crystal & space group & system & theory & remark & result \\
\hline
BaNiF6 (barium hexafluoronickelate(IV)) & - & slab cut parallel to the (11-20) plane, about 11 Å thick & BEEF-vdW & - & ionization energy 8.88 eV \\
Y2Cu3Si & Pmm2 & Al_Si, 1 in 4 & r2SCAN+SOC & - & substitution energy 0.59 eV \\
SnSi4Ge5 & R3m & Ga_Si (site 1 of 4), 1 in 16 & HSE06 hybrid DFT & - & density of states within about 0.4 eV of the Fermi level 0.074 states/eV per atom \\
Zr2Sn3Se10 & C2/m & neutral H_i, 30-atom cell & HSE06+D3(BJ) & - & computed widest gap near the Fermi level 0.959 eV; computed gap between filled and empty levels 0.000 eV \\
PbCd3Se2Te2 & Pm & neutral Se_i, 32-atom cell, from the pure elements & PET-OMat-S+D3(BJ) (machine-learned potential) & - & defect formation energy 0.68 eV \\
Zr4AuGa & P4/mcc & neutral Au_Zr, 24-atom cell & DFT-LDA & - & density of states within about 0.4 eV of the Fermi level 1.083 states/eV per atom \\
Sr3Pd2Sn3(0 1 0) slab & C2/m & 9.3 Å film & HSE06 hybrid DFT & - & work function 2.81 eV \\
Nb3Al2C & P4_132 & W_Nb, 1 in 12 & HSE06 hybrid DFT & - & computed gap between filled and empty levels 0.000 eV \\
CuAu-type NiPt & - & - & DFT (PBEsol) & - & lattice constant a 2.683 Å; lattice constant c 3.569 Å \\
CsRb4F5(1 0 0) slab & C2/m & 17.4 Å film & optPBE-vdW & - & ionization energy 5.34 eV \\
RbCrI3(1 0 0) slab & C2/m & 13.6 Å film & HSE06 hybrid DFT & doubtful: the cell's symmetry or starting geometry may have kept it from a lower structure & surface energy 0.11 J/m2 \\
IrPt3(1 0 0) slab & P4/nmm & 4.1 Å film & HSEsol & - & computed band gap 0.00 eV \\